Calculated properties

formula, space group, system, functional, ionization potential [eV]
BaSiO3, P212121, "(001) surface, 12.4 Å film", HSE06, 5.9
(001)-oriented AgNO3 surface, "P2_12_12, orthorhombic", 20.4 Å slab, PBEsol, 6.3